DFT results

Calculations on a surface Mo atom (bonded to 10 Mo, and to S of the adsorbate; level with the adsorbate-free surface's top heavy atom; one of 2 alike) beside the adsorbed product of the step EtSH → SEt* + H* (EtSH dissociates at a bond to H) on clean Mo(110) (surface coverage 0.89 nm⁻²) with r2SCAN on r2SCAN+rVV10 geometries (remark: the product may have lower forms) yield a ground-state q_Bader(Mo) of 0.13 e and a Bader charge on Mo in the core-hole state, including the charge of the hole of -0.32 e. Calculations on an As substitutional on N (AsN) in hexagonal GaN (charge +1, spin 1/2, about C1 symmetry, nucleus: N with 4 Ga at 1.93 to 1.97 Å, 3.2 Å from the atom with the most spin) with HSE yield a smallest-magnitude principal value of the ¹⁴N hyperfine tensor of 4.14 MHz, a nitrogen-14 hyperfine interaction tensor eigenvalue with the middle absolute value of 4.16 MHz, a largest-magnitude principal component of the nitrogen-14 hyperfine interaction of 18.5 MHz and a core contribution to A_iso(¹⁴N) of -4.85 MHz.